| Formula | Space group | Theory | Result |
|---|---|---|---|
| Zr3Fe8Al | P3m1 | r2SCAN+SOC | local orbital moment on Al for spin quantisation along the c axis -0.003 Bohr magnetons; orbital moment of Al for a-axis magnetisation -0.003 Bohr magnetons |
| Mg2RuPt9 | P4/mmm | r2SCAN+SOC | local orbital moment on Ru for spin quantisation along the c axis 0.070 Bohr magnetons; orbital moment of Ru for a-axis magnetisation 0.048 Bohr magnetons |
| Co4Ni4Ir | C2/m | r2SCAN+SOC | Ir orbital magnetic moment (spin quantization axis along b) 0.120 Bohr magnetons; orbital moment μL of Ir for spins parallel to [0.10 0 1] 0.126 Bohr magnetons |
| RhPd12Cu3 | P4/mmm | r2SCAN+SOC | local orbital moment on Rh for spin quantisation along the c axis 0.102 Bohr magnetons; orbital moment of Rh for a-axis magnetisation 0.118 Bohr magnetons |
| Ti2CoIr2AgAl2 | P-4m2 | r2SCAN+SOC | local orbital moment on Co for spin quantisation along the c axis 0.033 Bohr magnetons; orbital moment of Co for a-axis magnetisation 0.034 Bohr magnetons |
| LaFe4Zn8 | I4/mmm | r2SCAN+SOC | local orbital moment on Fe for spin quantisation along the c axis 0.058 Bohr magnetons; Fe orbital magnetic moment (spin quantization axis along b) 0.053 Bohr magnetons |
| ScZrMnCo3 | R3m | r2SCAN+SOC | orbital moment of Mn for a-axis magnetisation 0.017 Bohr magnetons |
| ScNiRhPd | Pmmm | r2SCAN+SOC | local orbital moment on Sc for spin quantisation along the c axis 0.000 Bohr magnetons; local orbital moment on Rh for spin quantisation along the c axis 0.029 Bohr magnetons; local orbital moment on Pd for spin quantisation along the c axis 0.014 Bohr magnetons; orbital moment of Sc for a-axis magnetisation -0.002 Bohr magnetons |
| ScWMoO6 | P-31c | r2SCAN+SOC | local orbital moment on Mo for spin quantisation along the c axis -0.083 Bohr magnetons; orbital magnetic moment of molybdenum with spins along [1 −1 0] -0.075 Bohr magnetons |
| ZrCrPt6 | P4/mmm | r2SCAN+SOC | local orbital moment on Cr for spin quantisation along the c axis 0.074 Bohr magnetons; orbital magnetic moment of chromium with spins along [110] 0.083 Bohr magnetons |
| Sc5Co4In | P4/mmm | r2SCAN+SOC | local orbital moment on In for spin quantisation along the c axis -0.003 Bohr magnetons; orbital moment of In for a-axis magnetisation -0.002 Bohr magnetons |
| Ta2FeCoRh2Zn2 | P-4m2 | r2SCAN+SOC | local orbital moment on Fe for spin quantisation along the c axis 0.050 Bohr magnetons; orbital moment of Fe for a-axis magnetisation 0.039 Bohr magnetons |